Simulation summary

When diffusion of the pair of substitutional Ni and a vacancy on Cu sites along the (211) twin boundary in θ-CuAl2 is calculated with DFT-r2SCAN (remark: not checked against measurements), the segregation energy from the same defect in bulk CuAl2 (negative if bound) is -0.50 eV.